Simulation summary

Formula	Case	Functional	Remark	Result
zb ZnO with 2.08% anion substitution by S	σ = 0, Zn48O47S supercell	r2SCAN+rVV10	not checked against measurements	lattice constant a 4.555 Å
sphalerite-structure Al0.67Sc0.33N:(Ca,Ti) with 2.08 at.% Ca and 2.08 at.% Ti relative to all cations	unstressed, disorder represented by a single Al30Sc16TiCaN48 quasirandom cell	PBEsol	not checked against measurements	lattice constant a 4.554 Å
h-BN-like AlN with 33.3% Y substitution on the cation sublattice, layers constrained to be planar	wz (0001) in-plane lattice, ε∥ = +2%, 1 SQS, Al32Y16N48	PBEsol	not checked against measurements	lattice constant a 3.417 Å; lattice constant c 4.684 Å
rock salt ZnO with Si on 2.08% of the cation sites and compensating vacancies on 2.08% of the cation sites	stress-free, one quasi-random Zn46SiO48 cell	PBEsol	not checked against measurements	lattice constant a 4.257 Å
ZnO (wurtzite), Co content 4.17% of cation sites	unstressed, disorder represented by a single Zn46Co2O48 quasirandom cell	HSE06	not checked against measurements	lattice constant a 3.250 Å; lattice constant c 5.221 Å
polar orthorhombic (Pca21) Hf0.5Zr0.5O2 with Pr on 12.5% of the cation sites and compensating vacancies on 3.12% of the O sites	stress-free, one quasi-random Hf14Zr14Pr4O62 cell	HSE06	not checked against measurements	lattice constant a 5.303 Å; lattice constant b 5.109 Å; lattice constant c 5.166 Å
oxygen-deficient Sc-doped rutile TiO2 (2 Ti-site Sc and 1 O vacancy in 8 f.u.)	lowest-energy config. found, fully strained (101) epi film on SnO2, SG P1, ideal rutile a, b, c axes	r2SCAN+rVV10	not checked against measurements; the film keeps a shear from its dopants' order	lattice constant a 4.729 Å; lattice constant b 4.750 Å; lattice constant c 3.037 Å
wurtzite Al0.67Sc0.33N with Hf on 8.33% of the cation sites and C on 8.33% of the anion sites	unstressed, disorder represented by a single Al28Sc16Hf4C4N44 quasirandom cell	HSE06	not checked against measurements	lattice constant a 3.342 Å; lattice constant c 4.925 Å